Simulation summary

1. Cu3In (P63/mmc): GGA-PBEsol bulk modulus 129 GPa
2. O8Sr2Ti3 (No. 12): r2SCAN+U bulk modulus 129 GPa
3. Hf9SeW4 (No. 194): r²SCAN bulk modulus 141 GPa
4. FeMn2Si (No. 216): r²SCAN bulk modulus 136 GPa
5. FeMn (No. 221): r²SCAN bulk modulus 118 GPa
6. Y3P2Se (C2/m): r²SCAN bulk modulus 88 GPa
7. Ag2BeSnTe4 (No. 121): r²SCAN bulk modulus 46 GPa
8. Co3Pd4 (No. 12): r²SCAN bulk modulus 175 GPa